Computed values

r²SCAN run on Al impurity at the (10-12) symmetric tilt boundary with [1-210] tilt axis in hexagonal close-packed Ru, substituting for Ru 1.9 Å from the boundary plane, one solute atom per 0.69 nm² (remark: this method missed its lab check) finished: segregation energy from substitutional solution in bulk ruthenium (negative when the solute is bound) = -0.22 eV
HSE06 on r2SCAN geometries run on amorphous In-Zn-O with In:Zn = 1:2, Zn atom (neighbours O at 2.00, 2.02, 2.16, 2.25 and 2.25 Å; H at 1.77 Å; nearest metal Zn at 2.88 Å; 1.77 Å from the defect) at an O vacancy holding two H (charge +1; as two H on metals; the missing O was bonded to 2 In and 2 Zn; nearest metals Zn at 1.9 Å, In at 2.1 Å, In at 2.3 Å, Zn at 3.0 Å and Zn at 3.4 Å) (remark: a learned potential made the glass; the isotropic part lacks core polarization; this form is never the stable one in HSE06) finished: isotropic ⁶⁷Zn hyperfine coupling constant = -21.2 MHz, principal value of A(⁶⁷Zn) with the smallest magnitude = -6.1 MHz, intermediate-magnitude principal component of the zinc-67 hyperfine interaction = -24.8 MHz, principal ⁶⁷Zn hyperfine coupling constant of largest magnitude = -32.8 MHz
LDA on r2SCAN+rVV10 geometries run on Pca2_1 HfO2 (011) slab in vacuum (8 cation layers), polar axis c, with 2 × (O replaced by 2 F) on each face per 37 Å² cell (remark: not checked against measurements; includes the effect of the field from its faces' net charge) finished: slab excess energy over the bulk crystal and isolated HF and H2O at 0 K, divided by the combined area of both faces = -0.156 J m-2, energy with respect to the bulk monoclinic (P21/c) phase and isolated HF and H2O molecules at 0 K = 3.2 meV per cation
r2SCAN+rVV10 run on SrMoO3(001)/wz-Al0.67Sc0.33N(0001)/SrMoO3(001) heterostructure in short circuit with MoO2 electrode termination at both interfaces, 8 cation planes thick, ordered alloy with zigzag chains of the rarer cation, cubic perovskite SrMoO3 strained to fit the film, single domain, polarity named as it started, planes counted from the interface that the polarization points away from (remark: not checked against measurements; the film didn't stay uniform, so its phase and any polarization are only the starting ones; an electrode reconstructed; an interface reacted) finished: layer-averaged cation Bader charge (cation layer 1) = 2.24 e, layer-averaged cation Bader charge (cation layer 2) = 2.23 e, layer-averaged cation Bader charge (cation layer 3) = 2.22 e, layer-averaged cation Bader charge (cation layer 4) = 2.23 e, layer-averaged cation Bader charge (cation layer 5) = 2.23 e, layer-averaged cation Bader charge (cation layer 6) = 2.22 e
r2SCAN+rVV10 run on O(2×1)/Mo(110) with threefold-hollow adsorption at θ_O = 0.5, C atom (bonded to 2 H and 2 C; C-C 1.52 Å; one of 3 alike) of intact adsorbed HexSH, coverage 0.89 per nm² (remark: at best metastable, as a reacted form is lower) finished: bond length d(C-H) = 1.10 Å, height above the topmost non-hydrogen atom of the adsorbate-free surface = 2.6 Å
PBEsol ΔSCF on HSE06 geometries run on amorphous Al2O3 capped with amorphous HfO2, O atom (bonded to 4 Hf at 2.11 to 2.53 Å; 4.5 Å from the defect's centre; 3.4 Å into the amorphous HfO2 from the interface) at an O vacancy (charge +2; 4.1 Å into the amorphous HfO2 from the interface) in a stack (remark: atoms' shifts narrowly missed their lab check; one small model of the interface) finished: oxygen 1s binding energy minus its average over the interior of the amorphous HfO2 lacking the defect = 0.02 eV, initial-state part of ΔEB(O 1s) w.r.t. the mean EB of interior sites in amorphous HfO2 with the defect absent = 0.17 eV, core-hole screening part of the oxygen 1s XPS peak shift from the mean position inside the defect-free amorphous HfO2 layer = -0.15 eV
transition-state theory on rev-vdW-DF2//r2SCAN+rVV10 run on bare W(110), reaction Ta(NtBu)(NMe2)3 → Ta(NtBu)(NMe2)2* + NMe2* (Ta(NtBu)(NMe2)3 = (tert-butylimido)tris(dimethylamido)tantalum) at a full inhibitor layer of aniline (bound by aniline → C6H6N* + ½ H2; 2.0 per nm²), 1.48 nm² cell, gas at 10 Pa (remark: not checked against measurements; the product can fall back, so it assumes a further step that takes 1 s; with estimated vibrations) finished: log10 of the net rate per site in s⁻¹ at 150 °C, ignoring competing reactions = -6.2, log10 of the net rate per site in s⁻¹ at 250 °C, ignoring competing reactions = -8.7, log10 of the net rate per site in s⁻¹ at 350 °C, ignoring competing reactions = -10.3
harmonic transition-state theory on RPBE//rev-vdW-DF2 run on step in which adsorbed CH2C and adsorbed O react to give adsorbed CHC and adsorbed OH on Ir(111) finished: base-10 logarithm of the per-site forward rate constant in s⁻¹ at 200 °C and unit coverages = -2.8, base-10 logarithm of the per-site forward rate constant in s⁻¹ at 300 °C and unit coverages = 0.0, base-10 logarithm of the per-site forward rate constant in s⁻¹ at 400 °C and unit coverages = 2.0, log10 of the reverse rate constant in s⁻¹ at 300 °C, per site at unit coverages = 7.4
r²SCAN run on 1T'-TaTe2 (C2/m, #12), r2SCAN structure, axes b < c < a (remark: without dispersion, so weakly bound layers or chains may lie too far apart) finished: resistivity scaling figure of merit ρλ (constant-λ approximation, from orientation-averaged σ) = 39.6 ×10⁻¹⁶ Ω m²
transition-state theory on r2SCAN+rVV10 run on OH-terminated amorphous TiO2 (4.1 OH nm⁻²), reaction OH* + Hacac → acac* + H2O (Hacac = acetylacetone (enol)), 1.46 nm² cell, gas at 10 Pa (remark: this method missed its lab check on sticking probabilities; one patch of a glass that a learned potential made; with estimated vibrations) finished: log10 of the net rate per site in s⁻¹ at 150 °C, ignoring competing reactions = 2.8, log10 of the net rate per site in s⁻¹ at 250 °C, ignoring competing reactions = 2.8, log10 of the net rate per site in s⁻¹ at 350 °C, ignoring competing reactions = 2.6, log10 of the net rate per site in s⁻¹ at 450 °C, ignoring competing reactions = 2.5
transition-state theory on r2SCAN+rVV10 (no better than guessing on published processes) run on adsorbate-free W(110) against non-crystalline Si3N4 with 4.3 NH2 and 4.3 NH per square nanometre, initial uptake of HfI4 after the inhibitor butanal (100 Pa; a full layer wherever it stays), precursor at 10 Pa (remark: this method missed its lab check on sticking probabilities; first steps on ideal surfaces, not a film's selectivity; one patch of a glass that a learned potential made; the limits are for a further step that takes 1 s or no time; the slab has a lower form; this approach missed its lab check on selectivity; uptake on Si3N4 may be too high; uptake on W(110) is rough) finished: lower bound on the base-10 logarithm of the uptake rate on W(110) relative to Si3N4 at 150 °C = -21.4, lower bound on the base-10 logarithm of the uptake rate on W(110) relative to Si3N4 at 250 °C = -19.5, lower bound on the base-10 logarithm of the uptake rate on W(110) relative to Si3N4 at 350 °C = -19.2, log10(uptake rate on W(110) / uptake rate on Si3N4) at 150 °C, upper limit = -6.1, log10(uptake rate on W(110) / uptake rate on Si3N4) at 250 °C, upper limit = -6.1, log10(uptake rate on W(110) / uptake rate on Si3N4) at 350 °C, upper limit = -6.0
RPBE + Boltzmann transport run on CaC2-type YC2 (remark: the same calculation in r2SCAN missed its lab check) finished: electron-phonon resistivity at 673 K along [100] = 54.0 μΩ·cm, phonon-limited electrical resistivity along c at 673 K = 29.1 μΩ·cm, phonon-limited electrical resistivity at 673 K, averaged over directions = 42.0 μΩ·cm